Crystal & Space group & System & Functional & Theoretical min. direct gap [eV] \\
\hline
HfSH2 & R3m & - & PBEsol0 & 1.688 \\
chalcopyrite MgSnSb2 & - & - & B1WC & 0.982 \\
W4SeTe7 & Cm & +0.8% strain applied along the [001] axis & r2SCAN+rVV10 & 0.952 \\
Bi2Sb2SSeTe4 & Cm & -1% strain applied along the [001] axis & HSE06+D3(BJ) & 0.837 \\